First-principles data

Within the study of doping limits (r²SCAN+rVV10, against HSE06's band edges), Sr3Tl2O4 (P-3m1) is found to have a p-type pinning level E_pin − E_VBM of 0.70 eV, an n-type Fermi-level pinning position below the conduction band edge of 0.22 eV and a lower of the n-type and p-type doping limits of 0.22 eV. Within the study of doping limits (r²SCAN+rVV10, against HSE06's band edges), In3Te2Se (C2/m) is found to have a p-type pinning level E_pin − E_VBM of -0.22 eV. Within the study of doping limits (r²SCAN+rVV10, against HSE06's band edges), wurtzite GaSb (P6_3mc) is found to have a p-type pinning level E_pin − E_VBM of -0.99 eV and an n-type Fermi-level pinning position below the conduction band edge of -0.15 eV. Within the study of doping limits (r²SCAN+rVV10, against HSE06's band edges), KZnP (P63/mmc) is found to have a p-type pinning level E_pin − E_VBM of -0.98 eV and an n-type Fermi-level pinning position below the conduction band edge of -0.39 eV. TaMg4Cu6AsO12 (C2/m) was studied in the study of doping limits (r²SCAN, against HSE06's band edges), where its p-type pinning level E_pin − E_VBM equals -0.55 eV and its n-type Fermi-level pinning position below the conduction band edge equals 0.91 eV. Ga12O17S (Cm) was studied in the study of doping limits (r²SCAN, against HSE06's band edges), where its p-type pinning level E_pin − E_VBM equals 1.35 eV and its n-type Fermi-level pinning position below the conduction band edge equals -0.57 eV. AlSi4C4N (R3m) was studied in the study of doping limits (r²SCAN+rVV10, against HSE06's band edges), where its p-type pinning level E_pin − E_VBM equals 0.63 eV, its n-type Fermi-level pinning position below the conduction band edge equals -0.03 eV and its higher of the two doping limits, each measured into the gap from its band edge equals 0.63 eV. monoclinic Ga2CaO4 was studied in the study of doping limits (r²SCAN, against HSE06's band edges), where its p-type pinning level E_pin − E_VBM equals 1.59 eV. GaSmSrBaS5 (Ima2) was studied in the study of doping limits (r²SCAN, against HSE06's band edges), where its p-type pinning level E_pin − E_VBM equals 0.43 eV, its n-type Fermi-level pinning position below the conduction band edge equals 1.19 eV and its lower of the n-type and p-type doping limits equals 0.43 eV. Ra2HfTiO6 (Fm-3m) was studied in the study of doping limits (r²SCAN, against HSE06's band edges), where its p-type pinning level E_pin − E_VBM equals 1.01 eV and its n-type Fermi-level pinning position below the conduction band edge equals -0.26 eV. Within the study of doping limits (r²SCAN, against HSE06's band edges), As2O5 (C2/c) is found to have a p-type pinning level E_pin − E_VBM of 1.59 eV and an n-type Fermi-level pinning position below the conduction band edge of -0.74 eV. Within the study of doping limits (r²SCAN, against HSE06's band edges), skutterudite Co2Ge3S3 (R-3) is found to have a p-type pinning level E_pin − E_VBM of -0.98 eV and an n-type Fermi-level pinning position below the conduction band edge of 0.19 eV. In2RbCsTe4 (P4/nbm) was studied in the study of doping limits (r²SCAN+rVV10, against HSE06's band edges), where its p-type pinning level E_pin − E_VBM equals -0.42 eV and its n-type Fermi-level pinning position below the conduction band edge equals -0.29 eV. Within the study of doping limits (r²SCAN+rVV10, against HSE06's band edges), InNaTe2 (I4/mcm) is found to have a p-type pinning level E_pin − E_VBM of -0.11 eV and an n-type Fermi-level pinning position below the conduction band edge of 0.16 eV. CdLi2SiTe2S2 (C2) was studied in the study of doping limits (r²SCAN, against HSE06's band edges), where its p-type pinning level E_pin − E_VBM equals 0.66 eV, its n-type Fermi-level pinning position below the conduction band edge equals 1.21 eV and its lower of the n-type and p-type doping limits equals 0.66 eV. Sn20Zn19CdN40 (P-4) was studied in the study of doping limits (r²SCAN, against HSE06's band edges), where its p-type pinning level E_pin − E_VBM equals 1.44 eV and its n-type Fermi-level pinning position below the conduction band edge equals -1.36 eV.